{"formula": "wurtzite GaN", "sg": "P63mc", "case": "interstitial Ir, charge +2, spin 1/2, about Cs symmetry, nucleus: Ga with 4 N at 1.95 to 1.97 Å, 3.64 Å from the atom with the most spin", "xc": "r2SCAN on HSE06 geometries", "remark": "this charge is never the stable one", "e²qQ/h for ⁶⁹Ga [MHz]": -6.77, "local spin population from Voronoi analysis [electrons]": 0.000}